First-principles data

We ran PBEsol+SOC on orthorhombic MgIrRuMnC (Pmmm, no. 47) (remark: not the ground state) and found that its magnetic moment is 0.62 μ_B/atom.